First-principles data

r²SCAN+U shifted to the HSE06 gap gives Pb3Mn5V2O16 (space group P-3m1, #164) a computed onset above band gap of 0.31 eV, an onset of direct absorption at 10 per μm of 2.04 eV, a direct absorption at 589 nm of 13 per μm and an efficiency of an ideal solar cell 0.5 μm thick by direct absorption of 20.7 %.
r²SCAN+rVV10 shifted to the HSE06 gap gives MgCdMnTe3 (space group P3m1, #156) a computed onset above band gap of 0.07 eV, an onset of direct absorption at 10 per μm of 3.06 eV, a direct absorption at 589 nm of 0.00 per μm and an efficiency of an ideal solar cell 0.5 μm thick by direct absorption of 11.4 %.
r²SCAN+rVV10 shifted to the HSE06 gap gives Sr2GeSe4 (space group P21/m) a computed onset above band gap of 0.12 eV, an onset of direct absorption at 10 per μm of 3.44 eV, a direct absorption at 589 nm of 0.00 per μm and an efficiency of an ideal solar cell 0.5 μm thick by direct absorption of 13.3 %.
r²SCAN shifted to the HSE06 gap gives BaSr2OsO6(O2) (space group P2/m, #10) a computed onset above band gap of 0.07 eV, an onset of direct absorption at 10 per μm of 1.57 eV, a direct absorption at 589 nm of 10 per μm and an efficiency of an ideal solar cell 0.5 μm thick by direct absorption of 30.2 %.
r²SCAN shifted to the HSE06 gap + SOC predicts that CaSn4Se5 (space group Immm, #71) has a computed onset above band gap of 0.12 eV, an onset of direct absorption at 10 per μm of 1.22 eV, a direct absorption at 589 nm of 54 per μm and an efficiency of an ideal solar cell 0.5 μm thick by direct absorption of 2.7 %.
r²SCAN shifted to the HSE06 gap + SOC gives Ba2BiBr (space group R-3m) a computed onset above band gap of 0.29 eV, an onset of direct absorption at 10 per μm of 1.70 eV, a direct absorption at 589 nm of 19 per μm and an efficiency of an ideal solar cell 0.5 μm thick by direct absorption of 21.9 %.
r²SCAN+rVV10 shifted to the HSE06 gap gives Bi2TeSeBr2 (space group P3m1, #156) a computed onset above band gap of 0.10 eV, an onset of direct absorption at 10 per μm of 2.65 eV, a direct absorption at 589 nm of 1.2 per μm and an efficiency of an ideal solar cell 0.5 μm thick by direct absorption of 23.6 %.
r²SCAN shifted to the HSE06 gap + SOC gives BiSBr (space group Pnma, #62) a computed onset above band gap of 0.12 eV, an onset of direct absorption at 10 per μm of 2.45 eV, a direct absorption at 589 nm of 1.9 per μm and an efficiency of an ideal solar cell 0.5 μm thick by direct absorption of 20.6 %.
r²SCAN+rVV10 shifted to the HSE06 gap predicts that Cs2Zn2CrTe4 (space group C2/m) has a computed onset above band gap of 0.55 eV, an onset of direct absorption at 10 per μm of 3.06 eV, a direct absorption at 589 nm of 0.00 per μm and an efficiency of an ideal solar cell 0.5 μm thick by direct absorption of 8.1 %.
r²SCAN+rVV10 shifted to the HSE06 gap gives BaP2 (space group P21/c, #14) a computed onset above band gap of 0.38 eV, an onset of direct absorption at 10 per μm of 1.99 eV, a direct absorption at 589 nm of 16 per μm and an efficiency of an ideal solar cell 0.5 μm thick by direct absorption of 25.5 %.
r²SCAN shifted to the HSE06 gap gives KMg(SO4)2 (space group P-1, #2) a computed onset above band gap of 0.06 eV, an onset of direct absorption at 10 per μm of 0.91 eV, a direct absorption at 589 nm of 0.00 per μm and an efficiency of an ideal solar cell 0.5 μm thick by direct absorption of 16.7 %.
r²SCAN shifted to the HSE06 gap gives Zr2FePtBi2 (space group I-42d, #122) a computed onset above band gap of 0.28 eV, an onset of direct absorption at 10 per μm of 1.95 eV, a direct absorption at 589 nm of 45 per μm and an efficiency of an ideal solar cell 0.5 μm thick by direct absorption of 25.4 %.